Simulation summary

PBEsol on HSE06 geometries gives a carbon atom occupying an oxygen lattice site in α-aluminium oxide (R-3c, No. 167) (charge +3, spin 1/2, about C1 symmetry, nucleus: Al with 5 O at 1.85 to 1.97 Å and 1 C at 2.18 Å, 2.18 Å from the atom with the most spin) a quadrupole coupling eQVzz/h of ²⁷Al of 5.03 MHz and a net spin on the atom (in its Voronoi cell) of 0.032 electrons.
PBEsol on HSE06 geometries gives interstitial H next to interstitial H in wurtzite AlN (P63mc) (charge -1, spin 1/2, about C3v symmetry, nucleus: Al with 4 N at 1.84 to 1.91 Å, 3.97 Å from the atom with the most spin, mean of 3 alike) (remark: this charge is never the stable one) a quadrupole coupling eQVzz/h of ²⁷Al of 2.69 MHz and a net spin on the atom (in its Voronoi cell) of 0.017 electrons.